Simulation summary

r²SCAN+rVV10 gives an F atom (bonded to 2 Hf of the surface; F-surface Hf 2.04 to 2.53 Å) of the adsorbed product of the step WF5* → WF4* + F* (earlier: WF6 dissociates at its bond to F) on bare m-HfO<sub>2</sub>(-111) surface (coverage 0.76 per nm²) (remark: the product may have lower forms) a height above the adsorbate-free surface's top heavy atom of 0.2 Å.

r²SCAN+rVV10 predicts that a C atom (bonded to O and Co; one of 2 alike) of intact adsorbed dicobalt hexacarbonyl tert-butylacetylene on bare Rh(111) surface (coverage 1.01 per nm²) (remark: partly dissociated, with a bond stretched by over 18%; at best metastable, as a reacted form is lower) has a height above the adsorbate-free surface's top heavy atom of 3.9 Å.

r²SCAN+rVV10 gives a Cl atom (in Cl4Hf; bonded to Hf; Cl-Hf 2.37 Å) of reacted HfCl4 (turned into Cl4H2HfS (with H2S from the slab, on S and Zn)) on zinc-blende ZnS(110) at 1 ML H<sub>2</sub>S (one per top Zn), a third of it split into SH and H (coverage 0.82 per nm²) (remark: the surface is metastable, as it has a lower form; other products may be lower) a height above the adsorbate-free surface's top heavy atom of 1.5 Å.

r²SCAN+rVV10 predicts that an O atom (in H2HfO2; bonded to H and Hf; one of 2 alike) of the adsorbed product of the step O-H* + O-Hf(OH)3* → (O)2Hf(OH)2* + H2O (earlier: HfCl4 binds at O-H and loses Cl as HCl, then H2O replaces the grafted group's Cl with OH, releasing HCl (three times)) on hydroxylated α-Al2O3(0001), with 15.3 bridging OH per nm² (coverage 0.73 per nm²) (remark: the product may have lower forms) has a height above the adsorbate-free surface's top heavy atom of 2.5 Å.

r²SCAN+rVV10 gives a C atom (bonded to O and W; C-O 1.21 Å, C-W 1.95 Å; one of 2 alike) of intact adsorbed W(CO)6 on pristine AlN (10-10) facet (coverage 1.08 per nm²) (remark: at best metastable, as a reacted form is lower; a bond of the surface opens) a height above the adsorbate-free surface's top heavy atom of 2.5 Å.

r²SCAN+rVV10 predicts that an O atom (in C12H9Co2O6; bonded to C, and to Si of the surface; O-C 1.32 Å, O-surface Si 1.69 Å; one of 2 alike) of reacted dicobalt hexacarbonyl tert-butylacetylene (split into C12H9Co2O6 (on N and Si) and H (on N)) on clean β-Si<sub>3</sub>N<sub>4</sub>(0001) surface (coverage 0.67 per nm²) (remark: the surface is metastable, as it has a lower form; other products may be lower) has a height above the adsorbate-free surface's top heavy atom of 0.9 Å.

r²SCAN+rVV10 predicts that an F atom (in F4W; bonded to W, and to W of the surface; F-W 1.98 Å, F-surface W 2.27 Å; one of 2 alike) of the adsorbed product of the step WF5* → WF4* + F* (earlier: WF6 dissociates at its bond to F) on bare W(110) surface (coverage 0.88 per nm²) (remark: the product may have lower forms) has a height above the adsorbate-free surface's top heavy atom of 2.3 Å.

r²SCAN+rVV10 gives an F atom (bonded to S; F-S 1.65 Å; one of 2 alike) of intact adsorbed SF4 on Ir(111), with a quarter layer of O in fcc hollows (2×2) (coverage 0.98 per nm²) (remark: at best metastable, as a reacted form is lower) a height above the adsorbate-free surface's top heavy atom of 1.5 Å.

r²SCAN+rVV10 gives a C atom (in a molecule with no bond to the surface; bonded to 3 H and Hf) of intact adsorbed Hf(MeCp)2Me(OMe) on amorphous SiO<sub>2</sub> surface with Si-CH<sub>3</sub> species at an areal density of 4.1 nm⁻² (coverage 0.69 per nm²) (remark: one small patch, and a learned potential made the glass) a height above the adsorbate-free surface's top heavy atom of 2.5 Å.

r²SCAN+rVV10 predicts that an O atom (bonded to C; O-C 1.15 Å) of intact adsorbed Mo(CO)6 on clean h-La<sub>2</sub>O<sub>3</sub>(0001) surface (coverage 0.83 per nm²) (remark: a bond of the surface opens) has a height above the adsorbate-free surface's top heavy atom of 5.6 Å.